* TiVO4 (Cmmm), -3% uniaxial strain along [010]: LDA+U max. atomic spin moment m<sub>s</sub> 1.017 Bohr magnetons
* manganese(II) metavanadate (No. 12), with the lattice vectors of CoV<sub>2</sub>O<sub>6</sub>: LDA max. atomic spin moment m<sub>s</sub> 3.915 Bohr magnetons